Simulation summary

Compound	Space group	System	Theory	Result
α-alumina	R-3c	complex of a Si atom occupying an Al lattice site and a Ca atom occupying an Al lattice site (Si_Al–Ca_Al), charge +1, spin 1/2, about C1 symmetry, nucleus: Al with 6 O at 1.80 to 2.01 Å, 2.0 Å from the atom with the most spin	HSE06 hybrid DFT	quadrupole coupling eQVzz/h of ²⁷Al -4.43 MHz; field-gradient asymmetry η 0.68; net spin on the atom (in its Voronoi cell) -0.007 electrons; net s spin on the atom (in its PAW sphere) -0.002 electrons; net p spin on the atom (in its PAW sphere) -0.003 electrons; net d spin on the atom (in its PAW sphere) -0.002 electrons
wurtzite AlN	P63mc	Re on Al's site, charge -1, spin 5/2, about C3v symmetry, nucleus: Al with 4 N at 1.89 Å, 5.14 Å from the atom with the most spin	DD-PBE0 on HSE06 geometries	quadrupole coupling eQVzz/h of ²⁷Al 0.70 MHz; net spin on the atom (in its Voronoi cell) 0.004 electrons